Relaxed structures from a DFT study of Zn on Al's site at the Al core of the 30° Shockley partial in AlAs (F-43m)

They can include metastable forms and reference structures, such as a clean host or a free molecule. Learned potentials proposed many of the starting structures, and made any amorphous part.

The defect in the dipole's cell (Al287As288Zn, charge -1), relaxed in r2SCAN:
576
Lattice="21.4726 -19.6914 0.9582 20.3661 19.6914 -0.876 0 0 16.0645" pbc="T T T"
As 12.514 9.42 -0.375
Al 14.851 10.232 -0.253
Al 28.769 10.233 -0.314
As 17.219 6.142 -0.205
As 24.189 6.128 -0.177
Al 26.503 6.943 -0.233
Al 19.546 6.95 -0.173
As 19.515 9.409 -0.186
As 26.464 9.404 -0.235
Al 21.837 10.222 -0.182
As 14.877 12.694 -0.227
Al 17.209 13.512 -0.153
Al 24.149 13.499 -0.177
Al 17.289 3.687 -0.138
Al 24.269 3.666 -0.119
As 21.835 12.682 -0.146
As 17.275 15.971 -0.064
As 24.171 15.959 -0.1
Al 15.239 0.417 0.038
Al 22.073 0.395 0.029
Al 19.606 16.806 -0.041
As 12.993 -0.459 0.126
Al 26.902 -2.828 0.224
Al 13.015 -2.924 0.281
As 29.342 -6.947 0.384
As 31.685 -3.591 0.372
Al 10.743 -6.309 0.465
Al 31.67 -6.067 0.474
As 10.778 -3.896 0.471
As 8.401 -7.013 0.593
Al 6.102 -2.899 0.711
Al 34.035 -2.819 0.827
As 6.151 -0.425 0.85
Al 3.911 0.446 0.957
As 41.28 -0.422 1.064
Al 38.976 0.409 1.129
As 34.207 -0.376 1.225
As 4.236 2.89 1.207
Al 6.596 3.691 1.272
As 6.654 6.151 1.373
Al 34.529 3.741 1.473
As 34.583 6.195 1.51
As 32.229 3.007 1.624
Al 9 6.942 1.554
Al 11.347 10.272 1.609
As 11.44 2.821 1.665
As 13.708 6.14 1.709
Al 29.952 7.002 1.652
As 29.938 9.453 1.676
As 9.598 -0.613 1.757
Al 13.765 3.682 1.784
Al 27.739 3.678 1.799
As 20.709 6.132 1.842
As 27.658 6.147 1.774
Al 23.03 6.943 1.83
Al 16.041 6.955 1.79
As 16.023 9.415 1.767
As 22.994 9.404 1.822
Al 18.352 10.229 1.82
Al 25.309 10.217 1.781
As 25.299 12.676 1.814
As 30.072 -0.443 1.903
As 18.459 2.861 1.892
As 25.427 2.854 1.893
Al 20.782 3.673 1.902
As 18.366 12.689 1.856
Al 20.688 13.509 1.873
Al 23.059 16.805 1.936
As 23.249 -0.42 2.045
Al 25.568 0.388 1.982
As 20.741 15.97 1.959
As 16.304 -0.414 2.101
Al 11.787 0.406 2.054
Al 18.61 0.408 2.054
As 18.759 -16.818 2.207
Al 21.071 -15.987 2.169
As 21.142 -13.526 2.247
Al 21.139 -6.148 2.25
As 21.079 -3.692 2.181
Al 16.439 -2.872 2.21
Al 23.4 -2.873 2.18
Al 16.521 -12.694 2.307
Al 23.464 -12.705 2.255
As 16.53 -10.236 2.332
As 23.491 -10.246 2.282
Al 18.842 -9.422 2.286
Al 25.818 -9.426 2.326
As 18.821 -6.964 2.268
As 25.812 -6.969 2.296
As 14.139 -3.706 2.308
As 28.102 -3.684 2.267
Al 30.428 -2.801 2.32
Al 32.185 0.649 2.304
Al 14.18 -6.167 2.351
Al 28.14 -6.133 2.366
Al 9.564 -3.015 2.397
As 30.496 -10.274 2.468
Al 11.892 -9.454 2.464
As 11.88 -7.003 2.497
As 32.839 -6.944 2.514
Al 7.24 -6.206 2.612
Al 35.182 -6.155 2.729
As 7.254 -3.754 2.668
Al 7.501 0.418 2.737
As 35.24 -3.696 2.815
Al 37.59 -2.883 2.91
As 2.844 -0.421 2.974
Al 0.551 0.42 3.032
As 37.815 -0.429 3.114
Al 35.506 0.372 3.211
As 7.819 2.828 3.265
As 35.661 2.856 3.441
Al 33.426 6.989 3.538
Al 10.188 3.596 3.606
As 10.182 6.079 3.591
As 12.514 9.418 3.641
Al 31.138 3.809 3.665
As 31.099 6.249 3.658
Al 12.512 6.944 3.694
Al 28.779 10.244 3.697
As 28.884 2.846 3.813
As 14.944 2.858 3.832
As 17.213 6.133 3.812
As 24.192 6.133 3.838
Al 19.542 6.947 3.844
Al 26.504 6.958 3.78
As 19.516 9.408 3.829
As 26.469 9.418 3.781
Al 14.849 10.236 3.764
Al 21.839 10.225 3.834
As 14.869 12.7 3.791
Al 24.164 13.509 3.839
Al 29.015 0.355 3.941
As 21.95 2.858 3.92
Al 17.279 3.675 3.882
Al 24.265 3.671 3.887
As 21.847 12.688 3.869
Al 17.202 13.512 3.866
As 24.218 15.975 3.914
As 26.692 -0.419 4.043
Al 22.094 0.401 4.036
As 17.259 15.972 3.96
Al 19.588 16.804 3.978
As 19.792 -0.419 4.057
Al 15.085 0.409 4.076
As 22.222 -16.81 4.171
Al 17.594 -15.997 4.229
Al 24.551 -15.98 4.18
As 17.607 -3.696 4.214
As 24.577 -3.694 4.212
Al 19.915 -2.874 4.18
Al 26.905 -2.862 4.24
As 12.746 -0.427 4.191
As 17.667 -13.53 4.3
As 24.627 -13.521 4.266
Al 19.98 -12.706 4.262
Al 26.96 -12.703 4.33
As 20 -10.244 4.291
As 26.996 -10.24 4.347
Al 22.321 -9.425 4.287
As 15.353 -6.976 4.343
As 22.306 -6.966 4.267
Al 17.662 -6.153 4.278
Al 24.633 -6.149 4.289
Al 12.957 -2.883 4.301
As 13.067 -10.256 4.441
Al 15.372 -9.431 4.352
As 29.346 -6.944 4.398
As 31.713 -3.597 4.39
Al 29.332 -9.417 4.452
Al 10.688 -6.149 4.489
Al 31.679 -6.076 4.493
As 10.645 -3.657 4.502
As 8.394 -6.992 4.608
Al 6.174 -2.898 4.722
Al 34.082 -2.854 4.833
As 6.438 -0.431 4.817
Al 4.096 0.415 4.943
Al 32.286 0.669 4.888
As 41.215 -0.422 5.093
Al 38.917 0.412 5.162
As 4.267 2.873 5.214
As 34.426 -0.447 5.26
Al 6.614 3.68 5.271
As 6.663 6.144 5.377
Al 34.564 3.751 5.475
As 34.592 6.202 5.529
Al 9.004 6.941 5.563
Al 11.348 10.269 5.626
As 11.396 2.791 5.706
As 32.278 3.002 5.653
As 13.695 6.121 5.728
Al 29.948 7.011 5.681
As 29.934 9.458 5.694
Al 13.741 3.656 5.809
Al 27.722 3.676 5.804
As 27.657 6.142 5.78
Al 16.032 6.946 5.805
Al 23.03 6.942 5.845
As 16.02 9.407 5.78
As 22.992 9.402 5.838
Al 18.35 10.225 5.834
Al 25.307 10.214 5.799
As 25.293 12.67 5.836
As 18.464 2.862 5.906
As 25.414 2.857 5.905
Al 20.785 3.674 5.918
As 20.71 6.132 5.858
As 18.367 12.685 5.868
Al 20.69 13.509 5.884
Al 23.064 16.81 5.936
As 30.283 -0.361 5.967
Al 18.623 0.408 6.039
Al 25.538 0.397 6.031
As 20.747 15.97 5.964
As 16.324 -0.421 6.055
As 23.234 -0.423 6.068
As 18.744 -16.816 6.224
Al 21.061 -15.984 6.187
As 21.078 -3.692 6.203
Al 16.439 -2.877 6.209
Al 23.397 -2.875 6.202
As 21.138 -13.523 6.263
Al 16.529 -12.688 6.323
Al 23.46 -12.696 6.272
As 23.492 -10.237 6.298
Al 18.844 -9.42 6.305
Al 25.822 -9.418 6.344
As 18.821 -6.962 6.291
As 25.822 -6.957 6.313
Al 21.139 -6.148 6.27
As 14.14 -3.714 6.286
As 28.127 -3.663 6.284
Al 30.459 -2.788 6.322
Al 11.656 0.392 6.272
As 16.532 -10.232 6.354
Al 11.892 -9.459 6.447
As 11.882 -7.01 6.443
Al 14.184 -6.172 6.35
Al 28.154 -6.124 6.382
As 30.498 -10.275 6.482
As 32.839 -6.948 6.535
Al 7.235 -6.219 6.641
Al 9.536 -3.011 6.634
As 7.231 -3.77 6.723
Al 35.18 -6.156 6.756
As 35.23 -3.697 6.86
Al 37.579 -2.878 6.938
As 2.873 -0.413 6.918
Al 0.572 0.421 7
Al 7.367 0.443 6.96
As 37.774 -0.42 7.173
As 9.539 -0.604 7.256
Al 35.47 0.43 7.3
As 7.78 2.862 7.303
As 35.664 2.891 7.471
Al 10.166 3.613 7.636
As 10.174 6.091 7.61
Al 33.423 7 7.554
Al 31.12 3.759 7.664
As 31.108 6.213 7.667
Al 12.509 6.945 7.711
As 12.515 9.417 7.657
Al 28.768 10.232 7.717
As 14.966 2.86 7.844
As 28.852 2.884 7.828
As 17.218 6.142 7.827
Al 26.502 6.94 7.799
As 19.514 9.409 7.846
As 26.464 9.4 7.796
Al 14.852 10.231 7.779
As 14.879 12.692 7.806
Al 29.039 0.432 7.915
As 21.948 2.855 7.939
Al 17.288 3.687 7.894
Al 24.264 3.669 7.913
As 24.187 6.129 7.856
Al 19.544 6.951 7.859
Al 21.836 10.222 7.85
As 21.835 12.682 7.886
Al 17.211 13.511 7.88
Al 24.148 13.5 7.855
As 24.17 15.96 7.932
As 26.731 -0.409 8.036
As 17.278 15.97 7.969
Al 19.608 16.806 7.991
As 19.76 -0.415 8.079
Al 15.237 0.417 8.07
Al 22.074 0.398 8.062
As 22.229 -16.81 8.177
Al 24.559 -15.982 8.184
As 17.59 -3.689 8.232
As 24.588 -3.687 8.228
Al 19.903 -2.871 8.198
As 12.992 -0.46 8.158
Al 17.604 -15.989 8.253
As 17.67 -13.525 8.319
As 24.63 -13.522 8.273
Al 19.982 -12.703 8.281
Al 26.965 -12.713 8.339
As 20.005 -10.242 8.308
Al 22.325 -9.422 8.305
As 22.313 -6.963 8.283
Al 17.651 -6.148 8.296
Al 24.638 -6.144 8.306
Al 13.015 -2.924 8.313
Al 26.916 -2.857 8.257
As 26.997 -10.247 8.361
Al 15.362 -9.426 8.369
As 15.338 -6.966 8.362
As 29.343 -6.949 8.417
As 31.694 -3.598 8.408
As 13.048 -10.232 8.458
Al 29.331 -9.422 8.467
Al 10.743 -6.31 8.497
Al 31.673 -6.078 8.509
As 10.778 -3.897 8.503
As 8.4 -7.015 8.625
Al 6.102 -2.899 8.743
Al 34.047 -2.819 8.86
As 6.15 -0.425 8.883
Al 3.911 0.446 8.99
As 41.284 -0.422 9.096
Al 38.982 0.41 9.16
As 4.236 2.89 9.239
As 34.217 -0.376 9.252
Al 6.595 3.691 9.305
As 6.654 6.151 9.406
Al 34.541 3.746 9.507
As 34.584 6.198 9.543
Al 9 6.941 9.586
Al 11.349 10.267 9.641
As 11.44 2.821 9.697
As 32.235 3.023 9.664
As 13.708 6.14 9.742
Al 29.953 7.003 9.691
As 29.937 9.453 9.708
As 9.597 -0.613 9.789
Al 13.765 3.681 9.817
As 27.661 6.14 9.801
Al 16.041 6.955 9.823
As 16.023 9.414 9.8
Al 25.308 10.218 9.812
As 25.298 12.676 9.845
As 18.458 2.862 9.924
As 25.422 2.857 9.927
Al 20.781 3.675 9.936
Al 27.731 3.674 9.866
As 20.708 6.133 9.874
Al 23.028 6.943 9.865
As 22.993 9.404 9.854
Al 18.352 10.229 9.853
As 18.366 12.689 9.89
Al 20.688 13.509 9.905
As 30.083 -0.424 9.951
Al 25.573 0.399 10.047
As 20.741 15.97 9.992
Al 23.059 16.805 9.969
As 16.303 -0.415 10.133
As 23.259 -0.42 10.072
Al 11.786 0.406 10.086
Al 18.609 0.408 10.085
As 18.76 -16.817 10.239
Al 21.072 -15.985 10.201
As 21.082 -3.69 10.213
Al 16.438 -2.872 10.242
Al 23.403 -2.873 10.218
As 21.143 -13.525 10.279
Al 16.524 -12.692 10.34
Al 23.465 -12.704 10.287
As 23.492 -10.244 10.315
Al 18.843 -9.421 10.318
As 18.823 -6.963 10.301
As 25.813 -6.966 10.33
Al 21.141 -6.146 10.283
As 14.139 -3.706 10.34
As 28.101 -3.683 10.308
Al 30.427 -2.821 10.347
Al 32.219 0.67 10.334
As 16.53 -10.234 10.364
Al 25.819 -9.425 10.358
Al 14.18 -6.167 10.383
Al 28.143 -6.138 10.402
Al 9.564 -3.015 10.429
As 30.496 -10.274 10.502
Al 11.892 -9.455 10.497
As 11.879 -7.004 10.529
As 32.843 -6.95 10.546
Al 7.24 -6.207 10.644
As 7.254 -3.754 10.7
Al 35.184 -6.157 10.761
As 35.243 -3.698 10.849
Al 7.501 0.418 10.769
Al 37.593 -2.884 10.942
As 2.844 -0.421 11.007
As 37.821 -0.429 11.144
Al 0.551 0.421 11.066
Al 35.514 0.372 11.244
As 7.819 2.828 11.298
As 35.663 2.856 11.476
Al 10.188 3.596 11.638
As 10.182 6.079 11.624
Al 33.427 6.99 11.574
Al 31.138 3.811 11.712
As 31.1 6.251 11.695
Al 12.512 6.943 11.727
As 12.514 9.417 11.675
Al 28.778 10.244 11.731
As 17.213 6.133 11.845
Al 26.503 6.96 11.811
As 26.469 9.419 11.809
Al 14.849 10.236 11.797
As 14.869 12.7 11.824
As 14.944 2.858 11.864
As 28.883 2.852 11.862
Al 17.279 3.675 11.915
Al 24.265 3.67 11.934
As 24.192 6.133 11.869
Al 19.542 6.947 11.878
As 19.516 9.408 11.862
Al 21.839 10.225 11.867
As 21.847 12.688 11.901
Al 17.202 13.513 11.899
Al 24.164 13.509 11.871
As 24.218 15.975 11.946
Al 29.015 0.364 12.022
As 21.949 2.857 11.951
As 17.258 15.972 11.994
Al 19.587 16.804 12.011
As 19.792 -0.419 12.085
As 26.694 -0.416 12.09
Al 15.084 0.41 12.109
Al 22.095 0.401 12.069
As 22.222 -16.809 12.204
Al 24.551 -15.98 12.213
As 17.607 -3.696 12.246
As 24.578 -3.693 12.249
Al 19.916 -2.874 12.213
As 12.746 -0.427 12.223
Al 17.596 -15.997 12.262
As 17.668 -13.53 12.332
As 24.627 -13.52 12.298
Al 19.98 -12.706 12.295
As 20.001 -10.244 12.323
Al 22.321 -9.424 12.32
As 22.307 -6.966 12.3
Al 17.662 -6.152 12.311
Al 24.633 -6.147 12.325
Al 12.957 -2.882 12.333
Al 26.905 -2.859 12.289
Al 26.96 -12.703 12.362
As 26.996 -10.24 12.379
Al 15.372 -9.431 12.385
As 15.353 -6.975 12.375
As 29.346 -6.943 12.434
As 31.71 -3.598 12.416
As 13.068 -10.255 12.474
Al 29.331 -9.416 12.485
Al 10.688 -6.149 12.521
Al 31.679 -6.076 12.52
As 10.645 -3.657 12.533
As 8.393 -6.992 12.64
Al 6.174 -2.898 12.755
As 6.437 -0.431 12.849
Al 34.081 -2.851 12.863
Al 32.273 0.647 12.921
Al 4.095 0.415 12.976
As 41.214 -0.422 13.126
Al 38.915 0.412 13.197
As 4.267 2.873 13.246
As 34.43 -0.446 13.285
Al 6.614 3.681 13.304
As 6.663 6.144 13.41
Al 34.555 3.748 13.509
As 34.592 6.2 13.562
Al 9.004 6.941 13.596
As 11.396 2.791 13.738
As 32.276 2.988 13.689
Al 29.946 7.013 13.721
As 29.935 9.461 13.727
Al 11.347 10.273 13.658
Al 13.742 3.657 13.842
As 13.695 6.121 13.762
As 27.653 6.155 13.807
Al 16.033 6.946 13.838
As 16.02 9.407 13.813
Al 25.308 10.213 13.831
As 18.465 2.861 13.937
As 25.418 2.852 13.939
Al 27.726 3.689 13.87
As 20.711 6.131 13.89
Al 23.032 6.942 13.879
As 22.993 9.402 13.87
Al 18.35 10.225 13.867
As 18.367 12.686 13.901
As 25.293 12.67 13.867
Al 20.69 13.509 13.917
As 30.296 -0.351 13.995
Al 20.786 3.673 13.952
As 20.746 15.97 13.997
Al 23.064 16.81 13.969
As 16.325 -0.421 14.086
As 23.228 -0.423 14.095
Al 18.625 0.407 14.07
Al 25.54 0.387 14.099
Al 21.06 -15.985 14.219
As 21.076 -3.693 14.235
Al 16.439 -2.877 14.241
Al 23.396 -2.873 14.24
As 18.744 -16.816 14.257
As 21.138 -13.523 14.296
Al 23.46 -12.697 14.304
As 23.492 -10.237 14.331
Al 18.844 -9.421 14.337
As 18.82 -6.963 14.323
As 25.823 -6.957 14.346
Al 21.138 -6.148 14.303
As 14.14 -3.713 14.318
As 28.127 -3.656 14.323
Al 30.455 -2.757 14.34
Al 11.657 0.392 14.305
Al 16.528 -12.69 14.356
As 16.532 -10.232 14.386
Al 25.822 -9.417 14.376
Al 14.184 -6.172 14.383
Al 28.153 -6.114 14.417
As 30.497 -10.275 14.515
Al 11.892 -9.457 14.48
As 11.882 -7.008 14.475
As 32.837 -6.945 14.566
Al 7.235 -6.218 14.673
Al 9.536 -3.011 14.666
Al 35.178 -6.154 14.788
As 7.231 -3.77 14.755
As 35.226 -3.696 14.892
Al 37.574 -2.877 14.971
As 2.872 -0.414 14.951
Al 0.571 0.421 15.033
Al 7.368 0.443 14.992
As 37.768 -0.419 15.205
As 9.54 -0.604 15.289
Al 35.459 0.43 15.336
As 7.78 2.862 15.335
As 35.66 2.89 15.504
As 10.174 6.091 15.642
Al 33.422 7.003 15.586
Al 10.166 3.614 15.668
Al 31.09 3.751 15.695
As 31.115 6.212 15.698
Al 12.509 6.947 15.743
Zn 29.027 0.446 15.924
As 14.967 2.86 15.877
As 28.846 2.885 15.855
As 21.949 2.854 15.972
As 19.758 -0.416 16.111
As 26.732 -0.407 16.074
As 22.228 -16.81 16.21
Al 24.558 -15.982 16.216
Al 19.902 -2.871 16.23
Al 17.6 -15.991 16.286
As 24.629 -13.523 16.305
Al 19.981 -12.705 16.313
As 20.003 -10.245 16.34
Al 22.322 -9.425 16.337
As 22.309 -6.968 16.315
Al 17.651 -6.148 16.328
Al 24.633 -6.147 16.339
As 17.589 -3.689 16.264
As 24.583 -3.696 16.26
As 17.669 -13.526 16.351
Al 26.965 -12.713 16.372
As 26.997 -10.247 16.393
Al 15.363 -9.424 16.402
As 15.338 -6.965 16.394
As 13.05 -10.229 16.49
Al 29.331 -9.419 16.499
